Simulation summary

RPBE run on N in hcp Ru at the symmetric tilt grain boundary with boundary plane (11-24) and rotation axis [1-100], one segregated atom for every 0.65 nm² of boundary (remark: the same calculation in r2SCAN missed its lab check) finished: min E_seg vs. interstitial solute in bulk Ru (E_seg < 0: segregation favored) = -1.67 eV